First-principles data

| formula | space group | system | functional | result |
|---|---|---|---|---|
| CaPb | P4/mmm | (110) surface | r²SCAN+rVV10 | WF 3.05 eV |
| Ti2Si3 | Fmmm | - | DFT-r2SCAN | ρ 4.08 g/cm3; decomposition energy ΔEd (compound minus competing phases) 98 meV per atom; cohesive energy 5.22 eV per atom; D(EF) 0.21 per eV per atom |
| mullite-type Bi₂Al₄O₉ | - | Fe-for-Al substitution (FeAl) | the study of a defect (r²SCAN, against HSE06's band edges) | defect formation energy at mid-gap under the most favorable growth conditions 0.44 eV |
| Sc₃Ni₂In₄ | P6̄, #174 | - | DFT-r2SCAN | average volume per atom 19.2 Å³/atom |